DFT results

Si4O5N2 on (001)-oriented Si, Si dangling bond (backed by three Si, a model of the Pb1 centre) with P in place of the Si near the interface, 1.1 Å from interface 2 on the Si side; HISS (remark: one site in one model; not checked against measurements); passivation reaction energy (negative if exothermic) exchanging atoms with black P and Si (Fermi level at mid-gap of Si) -1.57 eV
a Si dangling bond (backed by two Si and one Ge) with P in place of the Si near the interface of HfO2/SiO2 on Si0.75Ge0.25(001) strained to Si, 0.5 Å into the Si0.75Ge0.25 from interface 1, the upper (001) face of Si0.75Ge0.25 against SiO2; HISS (remark: one site in one model; not checked against measurements); passivation reaction energy (negative if exothermic) exchanging atoms with black P and Si (Fermi level at mid-gap of Si0.75Ge0.25) -1.26 eV
SiO2 on (001)-oriented Si, Si dangling bond (backed by three Si, a model of the Pb1 centre) with P in place of the Si near the interface, 0.7 Å from interface 2 on the Si side; HSE06 (remark: one site in one model; not checked against measurements); passivation reaction energy (negative if exothermic) exchanging atoms with black P and Si (Fermi level at mid-gap of Si) -1.47 eV
substitutional P at a Si dangling-bond site back-bonded to three N atoms near the SiO2/Si3N4 interface, at a depth of 2.0 Å in amorphous Si3N4 from interface 1; HSE06 (remark: one site in one model; not checked against measurements); passivation reaction energy (negative if exothermic) exchanging atoms with black P and Si (Fermi level at mid-gap of amorphous Si3N4) -0.09 eV
a Si dangling bond (backed by one Ge, one O and one Si) with P in place of the Si near the interface of HfO2/SiO2 on Si0.5Ge0.5(001) strained to Si, 0.6 Å into the Si0.5Ge0.5 from interface 1, the upper (001) face of Si0.5Ge0.5 against SiO2; HSE06 (remark: one site in one model; not checked against measurements); passivation reaction energy (negative if exothermic) exchanging atoms with black P and Si (Fermi level at mid-gap of Si0.5Ge0.5) -0.30 eV
Si dangling bond (backed by two Si and one O) with P in place of the Si near the interface of La-doped HfO2/SiO2 on Si(001), 0.4 Å deep in Si, interface 4, bottom Si(001)/SiO2 interface; HISS (remark: one site in one model; not checked against measurements); passivation reaction energy (negative if exothermic) exchanging atoms with black P and Si (Fermi level at mid-gap of Si) -0.26 eV
Si dangling bond (backed by two O and one Si) with P in place of the Si near the interface of SiO2 on Si0.75Ge0.25(110) strained to Si, at a depth of 1.4 Å in amorphous SiO2 from interface 1; HISS (remark: one site in one model; not checked against measurements); passivation reaction energy (negative if exothermic) exchanging atoms with black P and Si (Fermi level at mid-gap of Si0.75Ge0.25) 0.57 eV
Si dangling bond (backed by two Si and one O) with P in place of the Si near the interface of Al2O3 on Si(001), top interface Al2O3/Si(001), no. 1, 0.6 Å on the Si side; HISS (remark: one site in one model; not checked against measurements); passivation reaction energy (negative if exothermic) exchanging atoms with black P and Si (Fermi level at mid-gap of Si) -0.24 eV
Si dangling bond (backed by three C) with P in place of the Si near the interface of SiO2 on the polar faces of 4H-SiC (model 3), depth 0.7 Å in the 4H-SiC, SiO2 on Si-face (0001), interface 1; HSE06 (remark: one site in one model; not checked against measurements); passivation reaction energy (negative if exothermic) exchanging atoms with black P and Si (Fermi level at mid-gap of 4H-SiC) -0.30 eV